When an Au atom occupying a Mg lattice site (Au_Mg) in SrMg2InGe (I4mm) (1 in every 10 substituted) is calculated with DFT-r2SCAN, the density of states within about 0.4 eV of the Fermi level is 0.236 states/eV per atom.
We ran rev-vdW-DF2 on C substituting for Si in Sc4Si3 (I-43d) (1 in 12) and found that its density of states within about 0.4 eV of the Fermi level is 0.506 states/eV per atom.
When a neutral P-on-As antisite (P_As) (site 2 of 3) in Ga4Al2P3As3 (Pm) (24-atom cell, chemical potentials of the pure elements) is calculated with SevenNet-0+D3(BJ) (machine-learned potential), the formation energy is -0.24 eV.
We ran r2SCAN+SOC on a Zn atom occupying a Cu lattice site (Zn_Cu) in BaLaCuO4 (I4mm) (1 in every 5 substituted) and found that its substitution energy is -1.19 eV.
We ran MACE-MPA-0 (machine-learned potential) on HgGa4As4S (R3m) and found that its lowest optical phonon at the zone centre (negative if imaginary) is 22.71 cm⁻¹.
When CoNi4Cu2 (C2/m) is calculated with DFT-PBEsol, the formation energy is 0.04 eV per atom.
We ran DFT-r2SCAN on ordered Mg0.5Zn0.5Pd (110) (P4/mmm) (t_film = 8.3 Å) and found that its mean distance to the nearest neighbour is 2.627 Å, its distance between the film's outermost nuclei is 6.640 Å and its shortest distance between two atoms is 2.568 Å.
When a W atom occupying a Mo lattice site (W_Mo) (8-fold site) in Nb4Mo3Ru7 (P2/m) (1 in every 6 substituted) is calculated with DFT-PBEsol, the density of states within about 0.4 eV of the Fermi level is 0.692 states/eV per atom.
We ran DFT-PBEsol on Se substituting for Cl (4-fold site) in MgH2OCl2 (Pnma) (12.5% Se) (remark: doubtful: the moment doesn't fit the electron count, so bands are partly filled on this k-mesh) and found that its net spin moment of the cell is 0.668 μB and its largest spin moment on one atom is 0.361 μB.
When a Pt atom occupying a Pd lattice site (Pt_Pd) in RhPd2Cu9 (P4/mmm) (1 in every 8 substituted) is calculated with MACE-MPA-0 (machine-learned potential), the substitution energy is -0.14 eV.
We ran DFT-PBEsol on Ca2ScO3 (Immm) and found that its volume is 12.4 Å³ per atom.
We ran MACE-MPA-0 (machine-learned potential) on Sb substituting for Si (next to 3 Ge and 1 Sn) in Si2GeSn (R-3m) (1 in 16) and found that its substitution energy is 0.01 eV.
When a Tl atom occupying an Al lattice site (Tl_Al) in BaAl (R-3m) (1 in every 14 substituted) is calculated with vdW-DF3-opt1 (remark: doubtful: it includes the strain energy of another functional's geometry), the substitution energy is 0.02 eV.
When a neutral H interstitial (H_i) in Ta2RuCoSi2 (R-3m) (24-atom supercell) is calculated with DFT-HSE06, the density of states within about 0.4 eV of the Fermi level is 0.472 states/eV per atom.
When a Mn atom occupying a Sc lattice site (Mn_Sc) in Sc2RuBi (P4/mmm) (1 in every 16 substituted) is calculated with r2SCAN+rVV10, the density of states within about 0.4 eV of the Fermi level is 0.328 states/eV per atom, the spin polarisation near the Fermi level is 2.65 %, the net spin moment of the cell is 4.776 μB and the largest spin moment on one atom is 4.242 μB.
We ran DFT-PBEsol on a neutral Al-on-Cu antisite (Al_Cu) in IrCu2Al3 (P4/mmm) (24-atom supercell) and found that its density of states within about 0.4 eV of the Fermi level is 0.302 states/eV per atom.